Calculated properties

When the (001) Ge$_{2}$MoSi$_{4}$Ti$_{2}$ surface (No. 21) (13.1 Å thick layer) is calculated with r²SCAN, the density of states N(E) averaged over approximately E$_{F}$ ± 0.2 eV is 0.631 states/eV per atom.

When Ag substituting for Zn (site 2 of 3) in Ca5Zn3 (Fmmm) (1 in 12) is calculated with AM05, the density of states N(E) averaged over approximately E$_{F}$ ± 0.4 eV is 0.888 states/eV per atom.

When Sb substituting for Te in Ga$_{2}$S$_{2}$Te (No. 109) (1 out of 8) is calculated with GGA-PBEsol, the ΔE$_{sub}$ is 1.26 eV.

When KMgH9C2O10 (P-1) is calculated with r2SCAN+D3(BJ)-ATM, the theoretical largest gap near E$_{F}$ is 5.531 eV and the theoretical energy gap between occupied and unoccupied states is 5.531 eV.

We ran HSE12s+SOC on a neutral Bi interstitial in Bi$_{3}$Mg$_{4}$ (No. 220) (28 atoms per supercell) and found that its density of states N(E) averaged over approximately E$_{F}$ ± 0.4 eV is 0.255 states/eV per atom.

We ran HSE on the (010) Ba$_{3}$P$_{4}$Zn$_{2}$ surface (No. 12) (6.5 Å thick layer) (remark: doubtful: the gap is so narrow that the bands may be crossed or inverted) and found that its theoretical minimum direct band gap is 0.079 eV.

We ran r²SCAN on ordered MnCoSi$_{0.25}$Ge$_{0.75}$ (No. 6) (remark: doubtful: the average over energy may be far from the value at the Fermi level itself, and can even change the other way) and found that its density of states N(E) averaged over approximately E$_{F}$ ± 0.4 eV is 0.304 states/eV per atom.

When a neutral Mn-site vacancy in B$_{2}$Mn (No. 191) (24 atoms per supercell) is calculated with LDA, the density of states N(E) averaged over approximately E$_{F}$ ± 0.4 eV is 0.359 states/eV per atom, the spin polarisation of the electronic states near the Fermi level is 18.31 %, the net spin magnetisation per cell is 3.697 Bohr magnetons and the maximum local spin moment is 2.035 Bohr magnetons.

We ran r²SCAN on Sc substituting for Zr (site 1 of 2) in a sheet of Zr4SnSe10 (6.25% Sc) and found that its thickness excluding van der Waals radii is 3.483 Å, its mean distance between the dopant and its 6 nearest neighbours is 2.717 Å and its relative change in area per atom is -0.452 %.

We ran GGA-PBEsol on W substituting for vanadium in Ir$_{6}$RhV (No. 123) (1 out of 4) and found that its density of states N(E) averaged over approximately E$_{F}$ ± 0.4 eV is 0.919 states/eV per atom.

When a neutral Ni-on-Se antisite in Bi$_{2}$Ni$_{3}$Se$_{2}$ (No. 199) (28 atoms per supercell) is calculated with LDA, the density of states N(E) averaged over approximately E$_{F}$ ± 0.4 eV is 0.513 states/eV per atom.

We ran r²SCAN on a neutral Al-on-Ru antisite (site 2 of 2) in Ru2CoAl3 (P4/nmm) (24-atom cell) and found that its avg. 1NN radial relaxation around the defect (+ outward, − inward) is 0.103 Å and its largest displacement of a host atom is 0.133 Å.

When the (100) surface of RbSrSb (P4/nmm) (11.2 Å film) is calculated with HSEsol, the theoretical minimum direct band gap is 1.502 eV.

We ran GGA-PBEsol on the (11$\bar{2}$0) BaRh$_{2}$Sb surface (No. 166) (6.7 Å thick layer) and found that its theoretical band-gap energy is 0.00 eV.

We ran MACE-MPA-0 (machine-learned potential) on a neutral In-on-Sb antisite (site 3 of 3) in ordered In$_{0.75}$Al$_{0.25}$As$_{0.25}$Sb$_{0.75}$ (No. 156) (32-atom cell, chemical potentials of the pure elements) and found that its energy of formation is 1.07 eV.

When the (100) PdSe$_{6}$Zr$_{2}$ surface (No. 12) (9.9 Å thick layer) is calculated with BEEF-vdW, the ionization potential (IP) is 5.22 eV.

We ran r²SCAN on CuNi$_{2}$Ru (No. 187) (remark: doubtful: it includes the strain energy of another functional's geometry) and found that its heat of formation is 0.13 eV/atom.

When the (10$\bar{1}$0) InLaPd surface (No. 189) (19.7 Å thick layer) is calculated with GGA-PBEsol, the vacuum work function is 2.87 eV.

We ran GGA-PBEsol on Al$_{2}$B$_{2}$GaN$_{5}$ (No. 44) and found that its average volume per atom is 8.6 Å³/atom.

When Re2SSeTe2 (P-1) is calculated with optB88-vdW, the direction-averaged hole mass m$_{h}$ (harmonic mean) is 0.551 m₀.

When PdCu4Zn5 (P4/mmm) is calculated with r²SCAN, the unit-cell parameter a is 2.959 Å, the cell length c is 14.56 Å, the density ρ is 8.956 g/cm^3, the ⟨d$_{NN}$⟩ is 2.539 Å and the separation of the closest pair of atoms is 2.527 Å.

When AlCu$_{7}$ (No. 166) is calculated with SOGGA (remark: doubtful: it includes the strain energy of another functional's geometry), the heat of formation is 0.00 eV/atom.

When the (100) Ca$_{2}$Rh$_{2}$Sb surface (No. 15) (9.6 Å thick layer) is calculated with GGA-PBEsol, the density of states N(E) averaged over approximately E$_{F}$ ± 0.2 eV is 0.410 states/eV per atom.

We ran GGA-PBEsol on Al substituting for Ge in GeLa$_{2}$MoO$_{8}$ (No. 82) (1 out of 5) and found that its theoretical largest gap near E$_{F}$ is 2.355 eV and its theoretical energy gap between occupied and unoccupied states is 0.040 eV.